The reaction O-[C6H15Si]* + MoCl5 → O-MoCl4* + [C6H15Si]Cl at a full inhibitor layer of butyl(dimethylamino)dimethylsilane (bound by SiMe2(nBu)(NMe2) + H* → SiC6H15* + C2H7N; 2.1 per nm²), less one molecule per cell, on a-SiO₂ with an OH site density of 4.1 sites/nm² (1.45 nm² cell) was studied in r2SCAN+rVV10 (remark: one patch of a glass that a learned potential made; the slab has a lower form), where its Si–Cl distance between the reacting atoms in the transition state equals 2.41 Å, its Mo–O distance between the reacting atoms in the transition state equals 2.19 Å, its Si–O distance between the reacting atoms in the transition state equals 2.14 Å and its Mo–Cl distance between the reacting atoms in the transition state equals 2.45 Å.